First-principles data

formula	functional	remark	standard deviation over sites of the reaction energy of filling the O vacancy (from ½Cl2, charge +2 when empty and +1 when filled, Fermi level at the conduction band minimum) [eV]
Cl on O's site in amorphous Ga-Zn oxide (Ga:Zn = 1:5)	HISS	a learned potential made the glass; not checked against measurements	0.74